Calculated properties

vdW-DF2 run on Zr5MoRh4 (space group P4/mmm), (110) surface, 7.0 Å film (remark: doubtful: it includes the strain energy of another functional's geometry) finished: surface energy = 1.5 J/m2
SOGGA run on Rb2PdH4 (space group I4/mmm), (1 0 0) surface, d_slab = 6.0 Å (remark: doubtful: it includes the strain energy of another functional's geometry) finished: surface energy = 0.2 J/m2
WC run on Ti2VGe6 (space group C222), (0 0 1) surface, d_slab = 20.0 Å (remark: doubtful: it includes the strain energy of another functional's geometry) finished: surface energy = 1.7 J/m2
DFT-HSE06 run on ordered Mg0.5Zn0.5Se (space group Pna21), (0 1 0) surface, d_slab = 8.2 Å finished: surface energy = 0.4 J/m2
DFT-r2SCAN run on La6NO5 (space group C2/m), (0 1 0) surface, d_slab = 10.9 Å finished: surface energy = 1.3 J/m2
DFT-HSE06 run on IrNi5 (space group Amm2), (0 1 0) surface, d_slab = 5.1 Å (remark: doubtful: it includes the strain energy of another functional's geometry) finished: surface energy = 2.0 J/m2
DFT-HSE06 run on AgGaO2 (space group Pna21), (1 0 0) surface, d_slab = 10.9 Å finished: surface energy = 0.9 J/m2
MS-PBEl run on CoPt (space group I41/amd), (1 1 0) surface, d_slab = 9.2 Å (remark: doubtful: it includes the strain energy of another functional's geometry) finished: surface energy = 2.0 J/m2